According to DFT-PBEsol, trigonal ordered Cs0.5Rb0.5I [P-3m1] (lattice parameters set to CsRbBr2 values) has a mean nearest-neighbour distance of 3.478 angstrom and an average distance from the I site to its 6 nearest neighbors of 3.516 angstrom.